r2SCAN+rVV10 gives the ligand transfer Cl* + Sn(acac)2 → acac* + SnCl(acac), which hands acac to a top Mg atom (originally bonded to 5 Cl) on (10-14) MgCl<sub>2</sub> surface (1.56 nm² cell) (remark: not checked against measurements) a ΔE of the deepest bound state found vs. the separated reactants of -1.82 eV and a reaction energy from the strongest-bound state located to the separated products of 1.22 eV.

DD-PBE0 on HSE06 geometries predicts that N on O's site next to N on O's site in rutile GeO2 (P42/mnm) (charge 0, spin 1, about C2h symmetry, nucleus: O with 3 Ge at 1.88 to 1.92 Å, 2.69 Å from the atom with the most spin, mean of 4 alike) has an a<sub>iso</sub>(¹⁷O) of -3.28 MHz, a ¹⁷O anisotropic HFCC A<sub>aniso</sub> (A∥ = A<sub>iso</sub> + 2A_aniso) of -1.73 MHz, an e²qQ/h for ¹⁷O of 7.84 MHz and a Voronoi spin population of the atom of 0.018 electrons.

DD-PBE0 on HSE06 geometries predicts that Fe on Ga's site next to Zn on Ga's site in wurtzite GaN (P63mc) (charge 0, spin 2, about C1 symmetry, nucleus: Ga with 4 N at 1.94 to 1.98 Å, 3.2 Å from the atom with the most spin) has a C<sub>Q</sub>(⁶⁹Ga) of 12.0 MHz and a Voronoi spin population of the atom of 0.011 electrons.

HISS gives substitutional Al on the Si site near the interface of SiO<sub>2</sub> on the polar faces of Al<sub>0.25</sub>Ga<sub>0.75</sub>N (5.9 Å into the amorphous SiO2 from interface 1, the metal face, (0001), of Al0.25Ga0.75N against SiO2, at a site bonded to 4 O) (remark: one site in one model; shallow levels aren't counted) a stable charge state at the VBM of Al<sub>0.25</sub>Ga<sub>0.75</sub>N of 1 e and a charge state with the lowest formation energy for E<sub>F</sub> at the CBM of Al<sub>0.25</sub>Ga<sub>0.75</sub>N of -1 e.

HSE gives a S<sub>O</sub>-V<sub>O</sub> pair in m-HfO<sub>2</sub> (in its lowest form at each charge) (remark: the supercell may bias an open shell's anisotropy; not checked against measurements) a min eig(P<sub>ij</sub>), elastic dipole tensor, q = +1, E<sub>F</sub> − E<sub>VBM</sub> = 0 (positive for expansion) of -2.3 eV, a median eigenvalue of P<sub>ij</sub> for q = +1 and E<sub>F</sub> = E<sub>v</sub> (positive = lattice expansion) of 7.7 eV and a largest eigenvalue of the defect force-dipole tensor at charge +1, with the Fermi level at the valence band edge (positive when the defect expands the lattice) of 13.0 eV.

r2SCAN+rVV10 gives a shorted capacitor of polar (Pca21) Hf0.5Zr0.5O2 (001) between RuAl(110) electrodes (8 cation planes thick, ordered alloy, CsCl-type RuAl strained to fit the film, abrupt single-domain model, polarization counted from cubic fluorite, with 1/2 O removed and 1/2 N added for each outermost cation at its top interface, polarized toward the top interface, at the interface that the polarization points toward) (remark: not checked against measurements) an interplanar distance from the film's interfacial cation layer to the nearest electrode plane of 2.41 Å, an electrode rumpling (first atomic layer) of 0.39 Å, a Bader charge per unit area of the electrode half nearer the interface of 1.53 e/nm², a Bader atomic charge averaged over the film's outermost N atoms of -1.68 e, a Bader atomic charge averaged over the film's outermost O atoms of -1.30 e and a largest outward offset of the film's N from its terminal cation layer of 1.13 Å.

RPBE//rev-vdW-DF2 predicts that the reaction Rh(CH2CHCHCH2)(Cp)* → Rh(CH2CHCHCH)(Cp)* + H* on Rh(111) precovered with 10.2 O per nm² (1.57 nm² cell) (remark: it binds differently on the clean surface) has an E<sub>TS</sub>(covered) − E<sub>TS</sub>(clean), both relative to the gas phase of 1.22 eV.

r²SCAN gives an O atom (bonded to 3 In and 1 Zn; 3.72 Å from the defect) at two interstitial H from a split H2 (charge 0; as one H on metal and a hydroxyl; the metals nearest to either H are Zn at 1.8 Å, In at 2.0 Å, Zn at 2.5 Å, In at 2.6 Å and In at 2.6 Å) in non-crystalline In-Zn oxide of metal composition In:Zn = 2:1 (remark: not checked against measurements; a learned potential made the glass; with the core hole its sign may differ) an initial-state O 1s core-level shift (CLS) from the mean O binding energy in the defect-free film of -0.20 eV and a defect-induced initial-state shift in the O 1s binding energy of the same atom of 0.06 eV.